formula & symmetry & case & functional & remark & result & experiment \\
\hline
ordered In0.5Al0.5N & P3m1 & +0.8% biaxial strain in the (0001) plane & HSE06@PBE & - & theoretical band gap 2.05 eV & In0.5Al0.5N (alloy, wurtzite, P63mc): optical gap 2.56 eV (film, sputtered on sapphire, degenerate n-type 10^20-10^21 cm-3, Burstein-Moss shifted) \\
MoAu3 & Fm-3m & - & DFT-LDA & not the ground state & magnetic moment 0.09 μB/atom & - \\